Compound & Symmetry & Case & Functional & Remark & Surface energy per unit area [J/m^2] \\
\hline
KAu2Tl & Pmma, orthorhombic & (001)-oriented surface & r2SCAN & - & 0.21 \\
Na4ZnGa12P10 & I-43m, cubic & (321)-oriented surface & r2SCAN & perhaps lowered by a distortion & 0.78 \\
ZrTe2S & P21/m, monoclinic & (201)-oriented surface & r²SCAN+D4 & - & 0.23 \\
AlTi4N3 & P63/mmc, hexagonal & (10-12)-oriented surface & PBEsol & - & 2.23 \\
Cd2Ge2As3P & C2, monoclinic & (210)-oriented surface & r²SCAN+rVV10 & - & 0.77 \\
Cs6TlGaSb4 & Cm, monoclinic & (101)-oriented surface & r2SCAN & - & 0.11 \\
K2ZnV2O7 & C2/c, monoclinic & (110)-oriented surface & r²SCAN+U & - & 0.43 \\
TlBa3Cu8Te2Se6 & P4/mmm, tetragonal & (113)-oriented surface & r2SCAN & - & 0.24 \\
LiY3MgAs4 & R3m & (10-17) surface & r²SCAN+rVV10 & - & 0.83 \\
HgSb2 & P-3m1, trigonal & (0001)-oriented surface & r²SCAN+rVV10 & - & 0.44 \\
In2SeS & R3m, rhombohedral & (01-18)-oriented surface & r2SCAN & may be polar & 0.43 \\
CaAg2S2 & P-3m1 & (0001) surface & r2SCAN & - & 0.47 \\